LaLiCdAs2 [#156], -0.75% biaxial strain in the (0001) plane
functional: hybrid DFT (HSE06)
computed electronic band gap: 1.20 eV